First-principles data

VAl4O7 (Cmcm) by r2SCAN meta-GGA → lattice constant a 12.79 Å, lattice constant b 7.149 Å, lattice constant c 5.988 Å
CsTlTe (P3m1), (11-20) surface, 7.5 Å film by DFT (PBEsol) → ionization energy 3.30 eV
CuPtSb (Cmce), (110) surface, 9.8 Å film by r2SCAN+D3(BJ) → density of states within about 0.2 eV of the Fermi level 0.416 states/eV per atom
tetragonal BrSbSr<sub>2</sub> (I4<sub>1</sub>/amd) by DFT-LDA (remark: doubtful) → mean electronic relative permittivity 7.023, long-wavelength refractive index (mean over directions) 2.650